Formula & Symmetry & Case & Theory & Volume [Å3/atom] \\
\hline
Ta2Se3 & P2_1/m & +0.75% biaxial strain in the (100) plane & r2SCAN meta-GGA & 20.5 \\
Rb3AsS4 & I-43m & - & DFT-LDA & 28.7 \\
ZrNbCAs & P-3m1 & - & PET-OMAD-S (machine-learned potential) & 15.0 \\
Hf2Ir2Co2GaAl & P-4m2 & -0.8% biaxial strain in the (001) plane & MACE-MPA-0 (machine-learned potential) & 14.8 \\
Sr3Al3Ge2NbO14 & P321 & - & GGA-PBEsol & 13.0 \\
VCo6Ge & P4/mmm & - & GGA-PBEsol & 10.7 \\
Ga4Al2N5P & Cm & at 6 GPa & GGA-PBEsol & 12.0 \\
In4AlP3As2 & I-4m2 & - & AM05 & 26.0 \\
NiZn2Cu5 & Pmmm & - & GGA-PBEsol & 11.7 \\
Cr4WC4N & R-3m & - & SevenNet-0 (machine-learned potential) & 8.9 \\
HgCd2S2Se & R3m & - & r2SCAN meta-GGA & 26.8 \\
HfTaNb2Ni4Si8 & I4mm & spins alternating (101) planes & GGA-PBEsol & 13.7 \\